Calculated properties

Task: estimate the r2SCAN+rVV10 result for a wurtzite-type Al₀.₈₆B₀.₁₄N(0001) capacitor with N-terminated TiN(111) electrodes at zero bias (8 cation planes thick, ordered alloy with zigzag chains of the rarer cation, rock-salt TiN strained to fit the film, single domain) (remark: the same calculation in HSE06 missed its lab check; an electrode reconstructed; an interface reacted).
Answer: conduction-band offset from the electrode Fermi level (P away from the interface) 3.61 eV, electron Schottky barrier height with polarization pointing toward the interface 3.59 eV, hole injection barrier at the electrode from which the polarization points away 1.52 eV and hole barrier Φh at the interface with positive bound polarization charge 1.55 eV

Task: estimate the TASK on r2SCAN+rVV10 geometries result for a shorted capacitor of wurtzite Al₀.₆₇Sc₀.₃₃N (0001) on W(110) and under Al(111) (8 cation planes thick, ordered alloy with zigzag chains of the rarer cation, bcc W and fcc Al strained to fit the film, abrupt single-domain model, polarized toward the top interface) (remark: the same calculation in HSE06 missed its lab check).
Answer: conduction-band offset from the electrode Fermi level (P away from the interface) 1.24 eV, electron Schottky barrier height with polarization pointing toward the interface 1.52 eV, hole injection barrier at the electrode from which the polarization points away 2.69 eV and hole barrier Φh at the interface with positive bound polarization charge 2.41 eV

Q: What does HSE06 band edges on the r2SCAN+rVV10 line-up give for a shorted metal-ferroelectric-metal structure of Pca2_1 HfO₂(001) with Ti-terminated TiN(111) as top and bottom electrodes (8 cation planes thick, rock-salt TiN strained to fit the film, abrupt single-domain model, polarization counted from cubic fluorite, with 1/2 O removed and 1/2 N added for each outermost cation at its top interface, polarized toward the top interface) (remark: this method missed its lab check; a band edge is near the Fermi level in r2SCAN+rVV10, so carriers may spill into the film; electrons in the film probably pin an interface's barrier)?
A: The conduction-band offset from the electrode Fermi level (P away from the interface) is 1.46 eV, the electron Schottky barrier height with polarization pointing toward the interface is 0.68 eV, the hole injection barrier at the electrode from which the polarization points away is 4.64 eV and the hole barrier Φh at the interface with positive bound polarization charge is 5.42 eV.

Task: estimate the LDA on r2SCAN+rVV10 geometries result for a ferroelectric Pca2_1 Hf₀.₅Zr₀.₅O₂(001) film sandwiched between W(110) electrodes under short-circuit conditions (8 cation planes thick, ordered alloy, bcc W strained to fit the film, single domain, polarization counted from cubic fluorite, with Ga in place of all the outermost cations and 1/2 O removed for each outermost cation at its top interface, polarized toward the top interface) (remark: the same calculation in HSE06 missed its lab check; an interface reacted).
Answer: conduction-band offset from the electrode Fermi level (P away from the interface) 1.26 eV, electron Schottky barrier height with polarization pointing toward the interface 1.58 eV, hole injection barrier at the electrode from which the polarization points away 2.72 eV and hole barrier Φh at the interface with positive bound polarization charge 2.40 eV

Q: What does HSE06 band edges on the r2SCAN+rVV10 line-up give for a wurtzite-type Al₀.₆₇Sc₀.₃₃N(0001) capacitor with Ti-terminated TiN(111) electrodes at zero bias (8 cation planes thick, ordered alloy with zigzag chains of the rarer cation, rock-salt TiN strained to fit the film, abrupt single-domain model, with Hf in place of all the outermost cations at its top interface, polarized away from the top interface) (remark: this method missed its lab check; the electrode is strained by up to 5.6%)?
A: The conduction-band offset from the electrode Fermi level (P away from the interface) is 1.12 eV, the electron Schottky barrier height with polarization pointing toward the interface is 2.17 eV, the hole injection barrier at the electrode from which the polarization points away is 3.21 eV and the hole barrier Φh at the interface with positive bound polarization charge is 2.17 eV.

Q: What does HSE06 band edges on the r2SCAN+rVV10 line-up give for a shorted capacitor of polar (Pca21) Hf0.5Zr0.5O2 (001) on Ti-ended TiN(111) and under RuAl(110) (8 cation planes thick, ordered alloy, rock-salt TiN and CsCl-type RuAl strained to fit the film, abrupt single-domain model, polarization counted from cubic fluorite, polarized toward the top interface) (remark: this method missed its lab check)?
A: The conduction-band offset from the electrode Fermi level (P away from the interface) is 1.45 eV, the electron Schottky barrier height with polarization pointing toward the interface is 2.26 eV, the hole injection barrier at the electrode from which the polarization points away is 4.35 eV and the hole barrier Φh at the interface with positive bound polarization charge is 3.53 eV.

Task: estimate the HSE06 band edges on the r2SCAN+rVV10 line-up result for a shorted capacitor of polar (Pca21) HfO2 (001) between Mo(110) electrodes (10 cation planes thick, bcc Mo strained to fit the film, abrupt single-domain model, polarization counted from cubic fluorite) (remark: this method missed its lab check).
Answer: conduction-band offset from the electrode Fermi level (P away from the interface) 2.35 eV, electron Schottky barrier height with polarization pointing toward the interface 2.79 eV, hole injection barrier at the electrode from which the polarization points away 3.80 eV and hole barrier Φh at the interface with positive bound polarization charge 3.35 eV

Task: estimate the LDA on r2SCAN+rVV10 geometries result for a shorted capacitor of tetragonal (P42/nmc) ZrO2 (100) between Ir(110) electrodes (8 cation planes thick, clamped to the polar phase's lattice, pseudocubic indices, fourfold axis in the plane along the polar phase's long axis, fcc Ir strained to fit the film, abrupt single-domain model) (remark: the same calculation in HSE06 missed its lab check).
Answer: electron barrier height averaged over both interfaces 1.54 eV and mean VBO of the two electrode interfaces (EF − EV) 2.46 eV